| Compound | Symmetry | Method | Calculated VBM–CBM gap [eV] |
|---|---|---|---|
| monoclinic Ti2Cu2O5 | #12 | DFT (r2SCAN) | 1.39 |
| monoclinic AlCo2LaO5 | #4 | hybrid DFT (HSE06) | 3.48 |